Calculated properties

A Zn atom (bonded to 5 O; 2.74 Å from the defect) at an O vacancy holding two H (charge +2; as one H on metal and a hydroxyl; the missing O was bonded to 1 In and 2 Zn; nearest metals Zn at 1.9 Å, Zn at 2.0 Å, In at 2.2 Å, Zn at 2.7 Å and Zn at 3.1 Å) in In-Ga-Zn oxide (amorphous, 5:1:6 metal atomic ratio) was studied in DFT-r2SCAN (remark: not checked against measurements; a learned potential made the glass; without the cell's charged background, about 0.2 eV higher per unit of positive charge; with the core hole its sign may differ), where its Zn 1s binding energy shift in the initial-state approximation, relative to the Zn mean in the pristine film equals 0.00 eV and its initial-state ΔBE(Zn 1s) vs. the same atom without the defect equals -0.09 eV.
a vacant Si site near the boundary between Si3N4 and a Si(111) substrate (0.7 Å into the Si from interface 1, at a site bonded to 1 N + 3 Si, Fermi level at the VBM of Si, against Si) was studied in DFT-r2SCAN (remark: one site in one model; not checked against measurements), where its E_f (q = -2) equals 5.36 eV.
Within DFT-PBEsol, the band of the antisymmetric C-H stretch of CH3 bonded to O (2 modes per cell) at the reacting site after the step O-H* + SiMe3(OMe) → O-SiMe2(OMe)* + CH4 on hydroxylated α-cristobalite SiO2(101) (single silanols, 4.9 OH/nm²) (slab model with a cell area of 1.6 nm²) (remark: not checked against measurements; the product may have lower forms; rough, from few k-points) is found to have an integrated IR absorption intensity per cell, summed over both in-plane polarisations of 21 km/mol.
the Σ19 (331) twin boundary in B20 CoSi was studied in PBEsol + Landauer transport (remark: the same calculation in r2SCAN missed its lab check on pure metals' clean boundaries; sensitive to the cell, as the crystal has few channels; may not be converged; its magnetic state is unsure), where its spin-up RA product equals 50.9 fΩ m² and its spin-down specific resistance equals 50.9 fΩ m².
a Ga2SeTe bilayer of GaSe-type layers in AbbA CbbC stacking, the lower layer Se-Ga-Ga-Te and the upper Te-Ga-Ga-Se from the bottom (stacking written from the bottom layer up, anion sites capitalized) was studied in r2SCAN+rVV10 (remark: not checked against measurements), where its E_VBM relative to the top-surface vacuum level, at k = Γ + 0.19(K − Γ) equals -5.642 eV, its fraction of the VBM probability density in layer 1 from the bottom equals 50 %, its fraction of the VBM probability density in layer 2 from the bottom equals 50 %, its E_CBM(Γ) − E_vac (top side) equals -4.119 eV, its proportion of the conduction-band-edge state localised in layer 1 from the bottom equals 50 % and its proportion of the conduction-band-edge state localised in layer 2 from the bottom equals 50 %.
Within RPBE//rev-vdW-DF2, the reaction Mo(PhEt)2* → Mo(PhEt)* + PhEt* on Mo(110) precovered with 4.6 O per nm² (1.75 nm² cell, PhEt: ethylbenzene) (remark: the path may rise further; any barrier to entering the layer is left out; only an estimate, as no saddle converged) is found to have an ETS relative to the gas-phase reactant of 1.49 eV.
the aqueous cleavage of the P-O bond of PO(OH)2-OSi(OH)3 (a cluster model of phosphosilicate glass) by HF (3 further explicit waters, etchant at 1 mol/L, associative path) was studied in ωB97M-V/C-PCM//B3LYP-D4 (remark: this method missed its lab check), where its G_rel of the reactant complex (RC) at 25 °C, with the infinitely separated reactants set to zero equals -13.5 kJ/mol.
An O atom (bonded to 3 In and 1 Ga; 3.18 Å from the defect) at interstitial H (charge -1; as a hydroxyl; nearest metals In at 2.6 Å, In at 2.7 Å, In at 2.8 Å, Zn at 3.2 Å and In at 3.2 Å) in amorphous In-Ga-Zn oxide (In:Ga:Zn = 4:1:1) was studied in HSE06 on r2SCAN geometries (remark: such values missed their lab check; a learned potential made the glass; it may ionize in a larger cell; metals trap two of the electrons, and in HSE06 such forms are almost never as stable as charge +1), where its ¹⁷O C_Q equals 2.42 MHz.
A defect pair of a substitutional Y impurity at the Al site and a substitutional Ti impurity at the Al site (YAl–TiAl) in wurtzite AlN (P6_3mc, #186) (charge -1, spin 1, about Cs symmetry, nucleus: Ti with 5 N at 2.04 to 2.69 Å, part of the defect and with the most spin) was studied in r2SCAN on HSE06 geometries (remark: transition-metal guests' couplings missed their lab check; the orbital term is left out, and may be large; in a test radical the isotropic part was over 25% off the all-electron value), where its dipolar hyperfine constant T for ⁴⁷Ti (A∥ = a_iso + 2T) equals -5.07 MHz.
A Ga atom (neighbours O at 1.78, 1.82 and 1.88 Å; H at 1.67 Å; nearest metal Ga at 2.93 Å; 1.67 Å from the defect) at an O vacancy holding one H (charge +1; as H on metal; the missing O was bonded to 2 Ga; nearest metals Ga at 1.8 Å, Ga at 2.0 Å, Ga at 2.7 Å, In at 3.3 Å and In at 3.6 Å) in amorphous In-Ga oxide (In:Ga = 1:2) was studied in HSE06 on r2SCAN geometries (remark: such values missed their lab check; a learned potential made the glass), where its gallium-71 quadrupolar coupling C_Q equals 27.5 MHz and its η (EFG) equals 0.87.
Within DFT-r2SCAN, a defect pair of a substitutional Ta impurity at the W site and a substitutional P impurity at the Se site (TaW–PSe) in 2H-WSe2 (P6_3/mmc, #194) (2H polytype, at the measured lattice, charge 0, Cs symmetry, local vibrational mode: the 2nd highest of 3) is found to have a harmonic frequency of 363 cm-1.
A Ga atom (bonded to 4 O at 1.81 to 1.88 Å) in amorphous Ga-Zn oxide (Ga:Zn = 5:1) (defect-free, quenched sample 8) was studied in HSE06 on r2SCAN geometries (remark: such values missed their lab check; a learned potential made the glass; the sign means little, as η is near 1), where its gallium-71 quadrupolar coupling C_Q equals 10.3 MHz.
Within PBEsol (partly with r2SCAN force constants) + T-matrix, an interstitial Al atom (Al_i) in zinc blende InP (charge state +2, 1 unpaired electron) (remark: not checked against measurements; the defect's scattering is probably a little low; a charged defect's resonance can depend on the cell's size; leaves out scattering by the defect's spin or reorientation) is found to have a lowest resonant phonon-scattering frequency, sharp or broad, from the scattering phase shifts of 2.2 THz.
Within r2SCAN + harmonic transition-state theory, an As DB (backed by 2 Ga + 1 In) near the Al2O3/In0.5Ga0.5As(110) interface (1.1 Å into the In0.5Ga0.5As from interface 2, the lower (110) face of In0.5Ga0.5As against Al2O3, total charge 0, reaction: As-H → bare As + H in a nearby bond) (remark: one path at one site in one model; the products have a lower arrangement; only H's modes are counted; no tunnelling; not checked against measurements) is found to have a H/D KIE for the reverse step at 125 °C of 2.4 and a H/D KIE for the reverse step at 400 °C of 1.8.
Within DLPNO-CCSD(T)/CBS//B3LYP-D4 plus ωB97M-V/SMD solvation, Si(NH2)2(OH)-NH2 + HO2⁻ (O-O intact) in aqueous solution, Si-N bond cleavage (silicon nitride cluster model) (3 additional explicit H₂O, etchant at 1 mol L⁻¹, associative reaction path) (remark: this method missed its lab check) is found to have a G(INT3, adduct) − G(separated reactants) at 25 °C of 1.9 kJ/mol, a ΔG(isolated reactants → Si–N cleavage TS4) at 25 °C of 5.0 kJ/mol and a relative free energy of the product complex (PC) at 25 °C, with the sum of the isolated reactants set to zero of -32.6 kJ/mol.
Within DFT-PBEsol, randomly placed Ti atoms on Al sites in RuAl (Pm-3m) (11.8 per 100 lattice sites, or 24% of the Al sites) is found to have a typical Ti–Ti nearest-neighbor distance of 3.05 Å, a typical shortest Ti–Al distance for each Ti atom of 2.96 Å, a typical shortest Ti–Ru distance for each Ti atom of 2.58 Å, a typical Al–Al nearest-neighbor distance of 2.98 Å, a typical shortest Al–Ru distance for each Al atom of 2.58 Å and a typical Ru–Ru nearest-neighbor distance of 2.97 Å.
Within harmonic transition-state theory on optB88-vdW//rev-vdW-DF2, the reaction Ru(acac)2(CO)2* → Ru(acac)2(CO)* + CO* on Ru(0001) precovered with 3.8 NH per nm² (1.59 nm² cell, acac: acetylacetonate) (remark: the same calculation in rev-vdW-DF2 missed its lab check on clean surfaces' barriers; may be too fast, as any rise to the separated fragments isn't counted) is found to have a log10 kf(200 °C) in s⁻¹ of 12.0, a log10 kf(300 °C) in s⁻¹ of 12.2 and a log10 kf(400 °C) in s⁻¹ of 12.3.
A C atom (bonded to 2 H and 2 C; one of 2 alike) of intact adsorbed BuSH on Ir(111) surface with a 1/4 ML (2×2) oxygen overlayer in fcc hollow sites (0.98 nm⁻² coverage) was studied in PBEsol ΔSCF on r2SCAN+rVV10 geometries (remark: not checked against measurements; the hole is probably overscreened in this small cell), where its core-level C 1s binding-energy shift (relative to C bonded to 2 H and 2 C in gaseous BuSH, the lower in binding energy of 2 such, after adding the adsorbate-free surface's work function) equals -0.59 eV.
A defect pair of an O vacancy and a substitutional Li impurity at the Mg site (VO–LiMg) in periclase (MgO) (charge +1, atom: O with 5 Mg at 2.03 to 2.13 Å and 1 Li at 2.15 Å, 2.1 Å from the defect) was studied in r2SCAN ΔSCF (remark: such values missed their lab check), where its O 1s core-electron binding energy shift (ΔCEBE) relative to the pristine lattice equals 0.08 eV, its initial-state component of the oxygen 1s XPS chemical shift, referenced to the defect-free host equals 0.18 eV and its final-state contribution to the O 1s core-level shift relative to the perfect crystal equals -0.10 eV.
Within r2SCAN on PBEsol geometries, amorphous Ru48W12C40 (melt-quenched) (remark: some light atoms bonded to each other; a learned potential made the glass) is found to have a N(EF) of 0.54 states/(eV atom).
Within DD-r2SCAN, a defect pair of an interstitial H atom and a substitutional Zn impurity at the Cu site (H_i–Zn_Cu) in Cu2O (Pn-3m, #224) (energetically preferred configuration in each charge state) (remark: the supercell may bias an open shell's anisotropy; not checked against measurements) is found to have a lowest principal value of the elastic dipole tensor for q = +1, EF = E_VBM (positive = expansive) of 2.2 eV, a middle principal elastic dipole moment at charge +1, Fermi level at VBM (sign convention: positive expands the crystal) of 3.4 eV and a highest elastic dipole principal value for the defect with charge +1, Fermi level at the top of the valence band (expansion positive) of 4.8 eV.
Within DFT-HSE06, Zn on Al's site in α-Al2O3 (R-3c) (net spin 1 μB at charge 0 and 0 μB at charge -1) is found to have a (0/−) thermodynamic transition level above the valence band edge of 1.02 eV and a (0/−) thermodynamic transition level below the conduction band edge of 7.10 eV.
Within optB86b-vdW, a bilayer of ZrSSe (S-Zr-Se from the bottom) on GaSe in AbbA BcA stacking (sites lettered from the bottom, anions in capitals, strained to a common lattice) (remark: not checked against measurements) is found to have a change in electrostatic potential from the bottom vacuum to the top vacuum of -93.0 mV, an interlayer shear mode of rigid layers of 15.0 cm-1 and a layer-breathing mode (LBM) frequency for rigid layers of 30.9 cm-1.
the reaction Al(N(CH3)2)2(iPr-amd)* → Al(N(CH3)2)(iPr-amd)* + N(CH3)2* on Al-terminated NiAl(100) (iPr-amd: N,N'-diisopropylacetamidinate) was studied in optB88-vdW//rev-vdW-DF2 (remark: this method puts whole depositions too far uphill), where its surface reaction energy ΔE, each adsorbate in its own cell equals -0.58 eV.
Within LAK ΔSCF on r2SCAN geometries, a W atom (bonded to 1 H at 1.87 Å and 10 W at 2.61 to 3.27 Å; bonded to the added H; in the electrode's outer plane) at H on O's site (1.8 Å into the monoclinic HfO2(010) from the electrode's outer plane) in a stack of m-HfO2(010) between two W(110) contacts (5.6 extra O/nm²) (remark: atoms' shifts narrowly missed their lab check; one small model of the interface; includes a wider rearrangement of the stack) is found to have a W 4f CLS vs. the same atom with the defect absent of -0.50 eV.
Within DFT-r2SCAN, a Zn atom (bonded to 4 O at 1.91 to 2.03 Å) in amorphous InZnO_x (In/Zn = 1/3) (pristine structure from quench run 7) (remark: such values missed their lab check; a learned potential made the glass) is found to have a ⁶⁷Zn C_Q of -15.8 MHz and a η (EFG) of 0.81.
A surface O atom (bonded to 3 La, and to Al of the adsorbate; 0.8 Å below the adsorbate-free surface's top heavy atom) beside the adsorbed product of the step O-AlMe2* + H2O → O-AlMe(OH)* + CH4 (earlier: AlMe3 monomer binds at O-H and loses Me as CH4) on hydroxylated hexagonal La2O3(0001), with 10.0 OH per nm² (coverage 0.83 per nm²) was studied in r2SCAN ΔSCF on r2SCAN+rVV10 geometries (remark: its lab check passed, but had no case like this; one of several forms of this termination; the surface is metastable, as it has a lower form; the product may have lower forms; a little less sure, as it converged slowly), where its BE(O 1s) relative to E_vac of the surface prior to adsorption (single-line experimental calibration) equals 532.87 eV.
Mn_i diffusion in TaB2 (P6/mmm, #191) was studied in DFT-r2SCAN, where its q_Bader(Mn) at the transition state equals -0.07 e, its local magnetic moment on Mn in the transition state equals 0 Bohr magnetons, its relaxation volume ΔV_rel at the transition state equals 18.4 Å^3, its minimum Mn-B distance at the transition state equals 1.97 Å and its minimum Mn-Ta distance at the transition state equals 1.98 Å.
heavily doped GaP (F-43m) with 3.12% substitution of Ga by Sn ([Sn] = 7.7×10²⁰ cm⁻³) (periodic charge-neutral doping, pristine r2SCAN lattice constants) was studied in DFT-r2SCAN (remark: not checked against measurements), where its SOC correction to EF − EC in a rigid-band model of the pristine host at equal electron density equals 0.000 eV.
Within DFT-HSE06, La on Zr's site next to Sc on Hf's site in HfZrO4 (Pc) (polar orthorhombic phase, Hf and Zr in alternate (001) planes, charge -1, spin 1/2, about C1 symmetry, nucleus: Sc with 7 O at 2.03 to 2.40 Å, part of the defect, 2.09 Å from the atom with the most spin) (remark: transition-metal guests' couplings missed their lab check; this charge is never the stable one) is found to have a ⁴⁵Sc isotropic hfc constant of -16.7 MHz and an anisotropic hyperfine constant b of ⁴⁵Sc (A∥ = a + 2b) of 1.17 MHz.
A substitutional Pb impurity at the Hf site (PbHf) in zircon-type HfSiO4 was studied in DFT-HSE06 (remark: spin-orbit coupling matters here, and is left out; a charge may not be stable; the host's gap may be too narrow), where its (0/−) thermodynamic transition level above the valence band edge equals 3.65 eV, its (0/−) thermodynamic transition level below the conduction band edge equals 3.60 eV, its (−/2−) thermodynamic transition level above the valence band edge equals 3.73 eV and its (−/2−) thermodynamic transition level below the conduction band edge equals 3.52 eV.
An In atom (bonded to 5 O; 3.90 Å from the defect) at an O vacancy with one H 2.1 Å away (charge -1; as H on metal; the missing O was bonded to 1 Ga and 3 Zn; the metals nearest to the vacant site are Ga at 1.7 Å, Zn at 1.8 Å, Zn at 2.0 Å, Zn at 2.6 Å and Zn at 2.7 Å) in amorphous InGaZnO4 (cooled at 270 K/ps) was studied in DFT-r2SCAN (remark: such values missed their lab check, which had only other elements; a learned potential made the glass; it may ionize in a larger cell; metals trap two of the electrons, and in HSE06 such forms are almost never as stable as charge +1; includes a lasting rearrangement of the glass; the sign means little, as η is near 1), where its C_Q(¹¹⁵In) equals -235 MHz and its η (EFG) equals 0.90.